Relaxed structures from a DFT study of a Si vacancy near the interface of SiO2 on 4H-SiC(1-100)

They can include metastable forms and reference structures, such as a clean host or a free molecule. Learned potentials proposed many of the starting structures, and made any amorphous part.

A periodic cell (C80H4O69Si111, net moment 2 μB), relaxed in r2SCAN:
264
Lattice="12.3112 0 0 0 10.0772 0 -0.1149 0.7693 25.09" pbc="T T T"
C 4.616 7.194 0.148
Si 7.633 5.17 0.184
Si 4.54 5.28 0.167
C 7.77 7.075 0.199
C 1.502 7.186 0.232
H 3.05 10.034 0.169
Si 10.76 5.146 0.344
Si 1.491 5.295 0.307
C 10.752 7.039 0.365
C 6.085 4.58 1.05
Si 6.172 7.776 1.048
Si 6.106 2.695 1.134
Si 3.039 2.785 1.117
C 9.163 4.544 1.123
Si 3.069 7.766 1.122
Si -0.005 2.654 1.152
Si 9.194 2.701 1.22
C 0 4.539 1.168
C 3.046 4.679 1.178
Si 9.223 7.762 1.19
Si 12.292 7.763 1.174
C 3.055 9.634 1.192
C 12.245 9.642 1.185
C 6.177 9.659 1.155
C 9.202 9.657 1.172
Si 1.51 0.199 2.034
Si 4.603 0.207 2.019
C 1.539 2.091 2.024
C 4.562 2.105 2.002
Si 7.674 0.194 2.084
Si 10.733 0.19 2.088
C 7.643 2.09 2.064
C 10.753 2.084 2.066
C 6.158 7.12 2.848
Si 6.12 5.22 2.873
Si 9.19 5.215 2.91
Si 12.293 5.203 2.942
Si 3.057 5.253 2.942
C -0.015 7.105 2.933
C 3.069 7.141 2.908
C 9.216 7.111 2.939
Si 1.523 2.709 3.81
Si 4.58 2.712 3.797
Si 7.66 2.709 3.825
Si 10.751 2.706 3.828
C 1.522 4.598 3.835
C 4.595 4.603 3.804
C 7.654 4.597 3.799
C 10.737 4.594 3.81
Si 7.673 7.74 3.802
Si 10.757 7.734 3.823
Si 1.528 7.751 3.807
Si 4.614 7.755 3.78
C 1.511 9.638 3.813
C 4.605 9.643 3.803
C 7.676 9.627 3.841
C 10.744 9.624 3.845
Si -0.022 0.188 4.711
Si 3.056 0.186 4.696
Si 6.134 0.189 4.708
Si 9.211 0.186 4.726
C -0.02 2.082 4.702
C 3.052 2.083 4.698
C 6.122 2.083 4.692
C 9.208 2.082 4.712
Si 1.512 5.228 5.61
Si 4.597 5.229 5.584
Si 7.669 5.228 5.586
Si 10.745 5.223 5.593
C 1.529 7.123 5.582
C 4.61 7.126 5.572
C 7.675 7.122 5.579
C 10.754 7.116 5.594
Si -0.028 2.706 6.476
Si 3.048 2.707 6.472
Si 6.131 2.705 6.463
Si 9.214 2.706 6.488
C 3.058 4.598 6.494
C 6.129 4.594 6.467
C 9.213 4.591 6.479
C 12.274 4.587 6.487
Si 3.066 7.743 6.479
Si 6.146 7.746 6.478
Si -0.024 7.753 6.469
Si 9.227 7.759 6.473
C -0.025 9.636 6.488
C 3.052 9.632 6.478
C 6.139 9.633 6.484
C 9.218 9.639 6.497
C 4.594 2.079 7.331
C 1.501 2.079 7.36
C 7.671 2.08 7.36
C 10.756 2.102 7.391
Si 1.51 10.262 7.375
Si 4.594 10.26 7.357
Si 7.679 10.263 7.378
Si 10.755 10.268 7.382
Si 6.131 5.224 8.24
C 0.144 7.048 8.16
C 9.073 7.069 8.185
Si 3.058 5.223 8.284
Si 9.217 5.217 8.268
Si 12.272 5.214 8.274
C 3.078 7.119 8.269
C 6.156 7.118 8.254
Si 1.495 2.695 9.133
Si 4.597 2.704 9.086
Si 7.665 2.704 9.133
C 7.66 4.589 9.108
C 4.599 9.616 9.127
Si 10.756 2.707 9.196
C 1.497 4.579 9.156
C 4.613 4.593 9.171
C 10.736 4.624 9.222
Si 4.629 7.734 9.151
Si 1.522 7.754 9.163
Si 7.687 7.764 9.195
C 1.507 9.633 9.159
C 7.679 9.638 9.159
C 10.756 9.843 9.179
C 3.058 2.044 9.921
C 6.11 2.069 9.969
C 9.193 2.085 10.039
Si 3.064 10.226 10.016
Si 6.126 10.265 10.006
C -0.003 2.109 10.124
Si -0.007 10.27 10.098
Si 9.203 10.262 10.075
Si 1.48 5.23 10.922
Si 7.647 5.228 10.857
C 1.513 7.123 10.931
C 4.658 7.111 10.936
Si 4.646 5.216 10.987
Si 10.708 5.234 11.048
C 7.673 7.128 10.97
C 10.683 7.06 11.295
Si 3.035 2.697 11.62
Si 6.065 2.675 11.724
Si 9.202 2.673 11.815
C 9.11 4.537 11.787
C 3.032 4.584 11.751
Si 3.103 7.692 11.783
Si -0.012 7.773 11.827
C 3.07 9.564 11.802
C 6.13 9.673 11.772
Si -0.011 2.75 11.946
C 6.203 4.548 11.868
C -0.039 4.641 11.946
Si 6.154 7.8 11.851
C -0.019 9.629 11.889
C 9.206 9.684 11.87
Si 9.135 7.808 11.964
C 4.514 2.085 12.597
C 7.595 2.111 12.649
C 1.615 2.043 12.663
C 10.734 2.08 12.729
Si 1.567 10.218 12.7
Si 4.585 10.273 12.662
Si 7.63 10.328 12.699
Si 10.756 10.284 12.802
O 8.695 4.952 13.154
O 3.268 6.919 13.238
O 0.008 7.117 13.343
Si 7.154 4.452 13.534
Si 2.991 5.324 13.461
O 6.319 7.51 13.489
Si 0.095 5.508 13.631
O 8.897 7.577 13.592
H 10.665 2.467 13.756
O 7.306 2.839 13.899
O 2.129 2.509 13.964
Si 3.772 2.766 14.134
H 4.612 9.819 14.068
O 1.571 5.216 14.217
O 1.706 9.707 14.231
O 7.549 9.74 14.222
O 4.016 4.395 14.328
Si 7.574 8.112 14.389
O 10.813 9.814 14.372
O 11.377 5.111 14.81
O 6.654 5.131 14.878
O 4.21 2.069 15.497
Si 1.737 8.994 15.678
O 2.767 7.733 15.754
Si 11.16 9.408 15.906
O 7.574 7.836 15.981
O 0.212 8.521 15.986
Si 11.321 4.697 16.374
Si 6.1 5.165 16.395
O 11.002 3.11 16.456
O 5.055 6.406 16.452
O 9.915 8.675 16.601
O 11.48 0.622 16.807
Si 3.971 7.524 16.835
O 2.262 10.098 16.758
Si 4.192 2.837 16.924
O 5.48 3.785 16.969
O 2.945 3.857 17.079
O 0.438 4.938 17.14
O 10.109 5.47 17.095
O 4.607 9.026 17.092
O 7.404 5.281 17.295
Si 8.473 8.363 17.263
Si 11.68 2.043 17.469
O 0.923 2.426 17.702
Si 3.573 10.15 17.724
Si 1.524 3.929 17.828
O 4.157 1.573 17.943
Si 8.789 5.546 18.031
O 7.756 9.657 17.98
O 3.249 7.098 18.227
O 8.662 7.155 18.367
O 11.025 2.16 18.935
O 8.896 4.375 19.168
O 3.176 9.592 19.196
O 1.81 4.333 19.365
Si 8.019 10.217 19.513
Si 3.336 8.015 19.564
O 9.595 9.801 19.614
O 7.892 1.797 19.796
O 4.825 7.785 20.142
Si 8.565 3.256 20.33
O 11.7 8.163 20.34
Si 11.284 2.168 20.536
O 2.094 7.601 20.485
O 7.021 9.326 20.489
Si 10.679 9.38 20.736
Si 1.211 4.342 20.866
O 11.544 0.646 21.04
O 0.209 3.083 21.016
O 9.911 2.796 21.114
O 0.389 5.737 21.056
Si 0.613 7.344 21.069
Si 6.116 8.071 21.067
O 6.94 6.678 21.231
O 7.783 4.181 21.446
O 2.447 4.151 21.933
O 9.68 8.983 21.936
Si 7.804 5.653 22.16
O 9.246 6.431 22.345
O 5.496 8.335 22.531
O 0.615 7.9 22.575
Si 9.38 7.898 23.061
O 2.941 8.964 23.107
Si 2.752 4.51 23.482
Si 1.411 8.794 23.64
Si 4.478 8.929 23.61
O 4.104 5.421 23.746
O 7.313 5.477 23.709
O 0.776 10.309 23.678
O 4.97 10.496 23.733
O 7.651 0.903 23.852
O 10.501 0.875 23.882
O 1.467 5.424 23.897
O 8.003 8.248 23.896
H 10.702 5.496 24.024
O 10.657 8.133 24.039
Si 6.176 1.12 24.549
Si 11.99 1.042 24.557
Si 9.076 1.21 24.593
O 2.868 3.263 24.559
O 5.965 2.73 24.743
O -0.085 2.661 24.76
O 9.085 2.832 24.808

A periodic cell (C80H4O69Si111, charge -2, net moment 2 μB), relaxed in r2SCAN:
264
Lattice="12.3112 0 0 0 10.0772 0 -0.1149 0.7693 25.09" pbc="T T T"
C 4.617 7.195 0.144
Si 7.635 5.17 0.191
Si 4.541 5.28 0.172
C 7.772 7.075 0.198
C 1.502 7.186 0.231
H 3.052 10.037 0.169
Si 1.49 5.295 0.313
Si 10.759 5.147 0.351
C 10.754 7.039 0.365
C 6.086 4.578 1.047
Si 6.107 2.694 1.14
Si 3.038 2.784 1.123
C 9.163 4.543 1.122
Si 3.07 7.766 1.129
Si 6.173 7.774 1.054
Si -0.006 2.653 1.158
Si 9.195 2.699 1.226
C 0 4.539 1.167
C 3.046 4.679 1.176
Si 9.225 7.761 1.197
Si 12.292 7.763 1.184
C 3.056 9.634 1.191
C 12.245 9.641 1.187
C 6.178 9.658 1.156
C 9.203 9.656 1.174
Si 1.512 0.198 2.043
Si 4.603 0.205 2.029
C 1.54 2.09 2.023
C 4.562 2.105 2.001
Si 7.675 0.192 2.094
Si 10.735 0.188 2.1
C 7.643 2.089 2.063
C 10.753 2.083 2.065
C 6.157 7.119 2.841
Si 6.121 5.22 2.882
Si 9.191 5.214 2.921
Si 3.055 5.253 2.95
C -0.014 7.104 2.93
C 3.072 7.141 2.901
C 9.216 7.111 2.936
Si 12.293 5.203 2.952
Si 1.521 2.71 3.82
Si 4.581 2.712 3.807
Si 7.663 2.707 3.835
Si 10.752 2.705 3.838
C 1.522 4.598 3.834
C 4.595 4.603 3.803
C 7.654 4.595 3.798
C 10.737 4.592 3.808
Si 1.53 7.749 3.816
Si 7.672 7.736 3.81
Si 10.758 7.731 3.839
Si 4.614 7.752 3.789
C 1.512 9.639 3.81
C 4.606 9.643 3.803
C 7.678 9.626 3.841
C 10.746 9.621 3.846
Si -0.02 0.184 4.727
Si 3.055 0.184 4.707
Si 6.136 0.186 4.719
Si 9.214 0.18 4.742
C -0.019 2.081 4.701
C 3.053 2.082 4.697
C 6.122 2.081 4.691
C 9.209 2.077 4.71
Si 1.504 5.237 5.624
Si 4.596 5.23 5.595
Si 7.674 5.231 5.598
Si 10.745 5.225 5.606
C 1.53 7.128 5.569
C 4.61 7.126 5.569
C 7.672 7.122 5.568
C 10.755 7.113 5.59
Si 3.044 2.709 6.482
Si 6.135 2.705 6.472
Si 9.222 2.706 6.499
Si 12.278 2.712 6.489
C 3.056 4.599 6.493
C 6.13 4.593 6.467
C 9.213 4.586 6.479
C 12.272 4.589 6.489
Si -0.024 7.736 6.515
Si 3.058 7.737 6.488
Si 6.15 7.74 6.487
Si 9.229 7.742 6.499
C -0.021 9.632 6.485
C 3.053 9.631 6.478
C 6.141 9.631 6.485
C 9.222 9.631 6.499
C 4.594 2.077 7.328
C 1.5 2.079 7.358
C 7.673 2.075 7.358
C 10.757 2.094 7.389
Si 1.504 10.259 7.384
Si 4.594 10.256 7.363
Si 7.688 10.255 7.388
Si 10.762 10.252 7.405
Si 6.136 5.227 8.248
C 0.09 7.074 8.178
C 9.073 7.057 8.178
Si 3.047 5.232 8.292
Si 9.232 5.233 8.282
Si 12.252 5.266 8.289
C 3.076 7.123 8.27
C 6.151 7.117 8.257
Si 1.486 2.702 9.138
Si 4.596 2.703 9.088
Si 7.674 2.703 9.138
C 7.662 4.583 9.107
Si 1.472 7.735 9.143
Si 4.623 7.726 9.146
C 4.6 9.613 9.126
Si 10.758 2.716 9.204
C 1.49 4.582 9.152
C 4.61 4.591 9.166
C 10.737 4.612 9.232
Si 7.711 7.743 9.19
C 1.506 9.628 9.157
C 7.685 9.627 9.159
C 10.766 9.809 9.179
C 3.057 2.039 9.915
C 6.112 2.063 9.962
C 9.194 2.072 10.038
Si 3.056 10.216 10.01
Si 6.133 10.256 10
C 0.001 2.104 10.127
Si 9.225 10.239 10.075
Si -0.02 10.254 10.096
Si 1.47 5.236 10.917
Si 7.657 5.232 10.855
C 1.502 7.121 10.921
C 4.649 7.107 10.934
Si 4.645 5.215 10.983
C 7.668 7.124 10.976
Si 10.707 5.311 11.067
C 10.68 7.08 11.294
Si 3.032 2.691 11.611
Si 6.069 2.67 11.714
C 3.033 4.575 11.746
Si 9.206 2.68 11.805
C 9.116 4.538 11.782
Si 3.08 7.676 11.771
Si 12.242 7.74 11.835
Si 6.156 7.792 11.839
C 3.064 9.554 11.8
C 6.131 9.668 11.767
Si -0.009 2.762 11.941
C 6.201 4.543 11.862
Si 9.194 7.777 11.943
C -0.024 9.621 11.894
C 9.204 9.681 11.877
C -0.031 4.644 11.952
C 4.517 2.075 12.586
C 7.596 2.109 12.643
Si 4.582 10.262 12.646
C 1.616 2.033 12.657
C 10.736 2.082 12.725
Si 1.553 10.21 12.683
Si 7.638 10.325 12.688
Si 10.754 10.284 12.782
O 8.691 4.944 13.16
O 3.263 6.901 13.235
O 0.178 7.145 13.38
Si 7.152 4.446 13.515
Si 2.99 5.306 13.453
O 6.291 7.517 13.492
Si 0.132 5.536 13.618
O 8.874 7.589 13.597
H 10.663 2.472 13.749
O 7.294 2.835 13.899
O 2.141 2.482 13.967
Si 3.779 2.753 14.114
H 4.609 9.819 14.057
O 1.587 5.159 14.236
O 1.703 9.728 14.234
O 7.524 9.754 14.222
O 4.026 4.38 14.326
Si 7.559 8.123 14.366
O 10.809 9.834 14.375
O 11.398 5.164 14.814
O 6.649 5.125 14.869
O 4.217 2.065 15.492
Si 1.726 9 15.659
O 2.756 7.737 15.755
Si 11.15 9.422 15.894
O 7.553 7.853 15.976
O 0.205 8.543 16.009
O 11.01 3.136 16.447
Si 11.332 4.727 16.357
Si 6.098 5.163 16.373
O 5.051 6.403 16.457
O 9.911 8.689 16.61
O 11.455 0.636 16.816
Si 3.966 7.526 16.819
O 2.259 10.096 16.757
Si 4.194 2.839 16.906
O 5.479 3.79 16.976
O 2.947 3.858 17.083
O 10.118 5.482 17.105
O 4.607 9.025 17.088
O 0.439 4.952 17.159
Si 8.46 8.371 17.24
O 7.402 5.28 17.284
Si 11.673 2.061 17.455
O 0.918 2.433 17.705
Si 3.573 10.155 17.708
Si 1.525 3.934 17.823
O 4.158 1.578 17.937
Si 8.784 5.558 18.015
O 7.752 9.666 17.981
O 3.249 7.104 18.222
O 8.646 7.166 18.356
O 11.02 2.187 18.928
O 8.887 4.389 19.163
O 3.186 9.603 19.19
O 1.818 4.331 19.366
Si 8.017 10.223 19.507
Si 3.342 8.025 19.551
O 9.593 9.815 19.618
O 7.888 1.806 19.793
O 4.829 7.79 20.134
Si 8.561 3.269 20.321
O 11.709 8.179 20.337
Si 11.28 2.185 20.525
O 2.101 7.615 20.479
O 7.022 9.334 20.491
Si 10.681 9.392 20.734
Si 1.215 4.351 20.863
O 11.543 0.663 21.029
O 0.202 3.099 21.015
O 0.397 5.75 21.046
O 9.906 2.809 21.108
Si 0.621 7.358 21.066
Si 6.115 8.078 21.066
O 6.938 6.684 21.23
O 7.777 4.189 21.442
O 2.445 4.157 21.935
O 9.689 8.985 21.933
Si 7.804 5.66 22.161
O 9.248 6.437 22.33
O 5.487 8.34 22.523
O 0.622 7.909 22.57
Si 9.384 7.9 23.062
O 2.941 8.974 23.107
Si 2.751 4.516 23.488
Si 1.412 8.797 23.649
Si 4.478 8.932 23.616
O 4.104 5.425 23.743
O 7.319 5.482 23.707
O 0.772 10.311 23.676
O 4.977 10.497 23.729
O 7.654 0.902 23.854
O 10.5 0.875 23.883
O 1.465 5.431 23.895
O 8.003 8.242 23.887
H 10.699 5.505 24.027
O 10.66 8.131 24.035
Si 11.989 1.042 24.567
Si 6.179 1.119 24.559
Si 9.077 1.208 24.604
O 2.867 3.265 24.556
O 5.966 2.729 24.742
O -0.086 2.661 24.759
O 9.085 2.832 24.808

A periodic cell (C80H4O69Si111, net moment 2 μB), relaxed in r2SCAN:
264
Lattice="12.3112 0 0 0 10.0772 0 -0.1149 0.7693 25.09" pbc="T T T"
Si 7.654 5.162 0.199
Si 4.558 5.27 0.176
C 7.795 7.065 0.233
C 4.641 7.184 0.166
H 3.06 10.021 0.18
Si 1.505 5.285 0.319
C 1.516 7.175 0.252
Si 10.776 5.137 0.362
C 10.771 7.028 0.392
Si 6.126 2.686 1.145
Si 3.054 2.774 1.119
C 9.181 4.536 1.144
C 6.105 4.57 1.06
Si 3.087 7.754 1.137
Si 6.199 7.766 1.072
Si 0.009 2.643 1.169
Si 9.212 2.691 1.24
C 0.015 4.529 1.184
C 3.063 4.668 1.184
Si -0.003 7.753 1.203
Si 9.251 7.752 1.234
C 3.071 9.622 1.204
C 6.198 9.649 1.17
C 9.221 9.646 1.198
C 12.259 9.63 1.207
Si 1.526 0.185 2.049
Si 4.621 0.197 2.025
C 1.556 2.077 2.031
C 4.578 2.095 2.003
Si 7.693 0.183 2.105
Si 10.75 0.177 2.115
C 7.661 2.081 2.082
C 10.768 2.074 2.087
Si 3.076 5.241 2.947
Si 6.144 5.212 2.885
Si 9.212 5.207 2.936
C 3.09 7.129 2.923
C 6.196 7.111 2.874
Si -0.001 5.192 2.96
C 0.006 7.093 2.966
C 9.258 7.102 2.996
Si 1.539 2.693 3.815
Si 4.597 2.703 3.796
Si 7.678 2.703 3.842
Si 10.767 2.699 3.849
C 1.542 4.581 3.837
C 4.615 4.592 3.805
C 7.674 4.592 3.819
C 10.756 4.59 3.835
Si 1.547 7.736 3.831
Si 4.642 7.746 3.784
C 1.526 9.623 3.829
C 4.624 9.634 3.805
Si 7.712 7.731 3.851
Si 10.803 7.725 3.901
C 7.697 9.619 3.863
C 10.76 9.61 3.875
Si -0.009 0.167 4.732
Si 3.074 0.176 4.697
Si 6.148 0.183 4.714
C -0.005 2.061 4.707
C 3.071 2.07 4.694
C 6.135 2.076 4.696
C 9.225 2.08 4.735
Si 9.228 0.179 4.753
Si 1.536 5.204 5.608
Si 4.618 5.22 5.58
Si 7.692 5.223 5.607
Si 10.769 5.222 5.622
C 1.569 7.095 5.604
C 4.649 7.117 5.564
C 7.732 7.115 5.647
C 10.834 7.112 5.722
Si -0.019 2.669 6.482
Si 3.065 2.697 6.462
Si 6.139 2.702 6.462
Si 9.228 2.701 6.515
C -0.017 4.551 6.472
C 3.079 4.582 6.485
C 6.142 4.589 6.47
C 9.232 4.608 6.514
Si 3.109 7.729 6.461
Si 6.169 7.744 6.484
C -0.013 9.626 6.512
C 3.066 9.62 6.473
C 6.147 9.63 6.485
C 9.222 9.63 6.518
Si 0.12 7.743 6.617
Si 9.278 7.756 6.575
C 1.52 2.071 7.341
C 4.603 2.073 7.326
C 10.764 2.043 7.415
C 7.674 2.082 7.362
Si 10.752 10.2 7.428
Si 1.521 10.269 7.362
Si 4.6 10.256 7.352
Si 7.676 10.266 7.383
Si 6.13 5.226 8.236
C 3.081 7.099 8.234
C 6.152 7.118 8.25
Si -0.037 5.163 8.251
Si 3.064 5.209 8.266
Si 9.241 5.275 8.3
C 9.318 7.218 8.422
Si 1.465 7.756 8.955
Si 1.48 2.668 9.109
Si 4.589 2.705 9.077
Si 7.663 2.719 9.126
C 1.501 4.555 9.127
C 7.666 4.616 9.101
Si 4.615 7.732 9.136
C 1.481 9.636 9.129
C 4.581 9.615 9.118
Si 10.745 2.7 9.18
C 4.61 4.593 9.164
C 10.731 4.592 9.194
Si 7.661 7.769 9.184
C 10.68 9.445 9.209
C 7.652 9.645 9.157
C 10.336 7.907 9.4
C 3.045 2.04 9.903
C 6.102 2.081 9.963
C 9.189 2.076 10.022
Si 3.036 10.223 9.993
Si 6.104 10.275 10.001
C -0.04 2.057 10.08
Si 12.245 10.211 10.064
Si 9.182 10.265 10.061
Si 7.615 5.25 10.848
C 1.425 7.129 10.781
C 10.62 7.245 10.794
Si 1.443 5.24 10.865
Si 10.681 5.304 10.946
C 4.623 7.12 10.92
Si 4.618 5.227 10.975
C 7.626 7.146 10.955
Si 3.003 2.708 11.593
Si 6.039 2.688 11.716
C 2.989 4.602 11.718
Si 3.032 7.711 11.69
Si 12.202 7.778 11.678
Si 9.19 2.702 11.79
C 9.101 4.586 11.756
Si 6.121 7.815 11.845
C 3.03 9.574 11.768
C 6.099 9.69 11.771
Si -0.052 2.753 11.89
C 6.177 4.561 11.859
C 12.218 4.659 11.868
Si 9.119 7.839 11.87
C -0.053 9.625 11.866
C 9.179 9.709 11.851
C 1.573 2.06 12.625
C 4.477 2.106 12.585
C 7.578 2.134 12.633
Si 4.543 10.286 12.646
C 10.711 2.094 12.707
Si 1.53 10.224 12.669
Si 7.611 10.346 12.685
Si 10.731 10.296 12.784
O 8.683 4.958 13.137
O 3.141 6.958 13.159
O 12.088 7.085 13.169
Si 2.911 5.358 13.414
Si 7.138 4.464 13.518
O 6.332 7.513 13.476
O 8.931 7.573 13.506
Si 0 5.512 13.551
H 10.662 2.488 13.732
O 2.073 2.547 13.925
O 7.29 2.854 13.888
Si 3.716 2.809 14.108
H 4.566 9.829 14.051
O 1.48 5.285 14.152
O 1.701 9.731 14.205
O 7.57 9.733 14.199
O 3.934 4.443 14.302
Si 7.617 8.102 14.343
O 10.801 9.837 14.357
O 11.328 5.099 14.767
O 6.631 5.143 14.859
O 4.156 2.109 15.47
Si 1.745 9.002 15.644
O 2.787 7.747 15.72
O 7.63 7.822 15.937
O 0.22 8.51 15.929
Si 11.176 9.413 15.88
Si 11.31 4.689 16.335
O 11.01 3.098 16.433
Si 6.096 5.175 16.38
O 5.066 6.426 16.452
O 9.945 8.681 16.597
O 2.257 10.096 16.741
O 11.524 0.616 16.788
Si 3.977 7.543 16.819
Si 4.17 2.862 16.903
O 5.47 3.793 16.942
O 2.941 3.898 17.076
O 0.427 4.947 17.1
O 10.101 5.453 17.069
O 4.61 9.046 17.076
Si 8.497 8.357 17.24
O 7.402 5.277 17.277
Si 11.697 2.041 17.452
O 0.933 2.445 17.69
Si 3.568 10.163 17.708
Si 1.514 3.956 17.814
O 4.142 1.592 17.915
Si 8.788 5.538 18.011
O 7.776 9.647 17.966
O 3.247 7.124 18.21
O 8.672 7.148 18.344
O 11.039 2.147 18.919
O 8.891 4.371 19.152
O 3.185 9.608 19.185
O 1.792 4.364 19.352
Si 8.024 10.21 19.504
Si 3.338 8.03 19.555
O 9.596 9.792 19.628
O 7.897 1.793 19.788
O 4.822 7.787 20.143
Si 8.569 3.256 20.32
O 11.702 8.166 20.358
Si 11.294 2.168 20.521
O 2.094 7.617 20.475
O 7.02 9.32 20.476
Si 10.681 9.384 20.752
Si 1.214 4.352 20.862
O 11.549 0.652 21.041
O 0.216 3.087 21.002
O 9.921 2.8 21.094
O 0.396 5.745 21.069
Si 0.621 7.352 21.079
Si 6.119 8.069 21.066
O 6.946 6.677 21.236
O 7.8 4.186 21.445
O 2.451 4.157 21.93
O 9.694 8.993 21.964
Si 7.817 5.656 22.166
O 9.255 6.441 22.354
O 5.508 8.334 22.533
O 0.634 7.901 22.586
Si 9.398 7.901 23.085
O 2.959 8.955 23.131
Si 2.762 4.508 23.483
Si 4.499 8.921 23.626
O 7.334 5.478 23.719
Si 1.427 8.786 23.66
O 0.794 10.302 23.7
O 4.991 10.487 23.75
O 4.115 5.416 23.752
O 7.673 0.891 23.869
O 10.517 0.862 23.902
O 1.477 5.42 23.907
O 8.028 8.247 23.934
H 10.712 5.493 24.04
O 10.676 8.126 24.065
Si 12.005 1.03 24.578
Si 6.199 1.109 24.565
Si 9.095 1.196 24.616
O 2.879 3.258 24.558
O -0.075 2.65 24.777
O 5.99 2.72 24.755
O 9.104 2.819 24.829
